First-principles data

According to r²SCAN+rVV10, the (10-12) surface plane of C36 MgNi2 in No. 194 has a surface energy σ of 2.1 J m⁻².
At the r²SCAN level, the (100) surface plane of Sr6Mg23 in No. 225 shows a surface energy σ of 0.7 J m⁻².
According to r²SCAN, the (11-20) surface plane of Ca3IrO6 in No. 148 (remark: perhaps lowered by a distortion) has a surface energy σ of 1.4 J m⁻².
At the r²SCAN+rVV10 level, the (171) surface of Ag2Se3 in Fdd2 (remark: may be polar) shows a surface energy σ of 0.4 J m⁻².
At the r²SCAN+rVV10 level, the (210) surface plane of B20 cobalt monosilicide (without spin polarization) shows a surface energy σ of 2.6 J m⁻².
According to r²SCAN, the (013) surface plane of orthorhombic TiNiSi (without spin polarization) has a surface energy σ of 2.5 J m⁻².
According to DFT-LDA, the (210) surface of Ru2Si in Pnma has a surface energy σ of 2.6 J m⁻².
At the r²SCAN+rVV10 level, the (001) surface plane of AgZn2AlSe4 in No. 121 shows a surface energy σ of 0.6 J m⁻².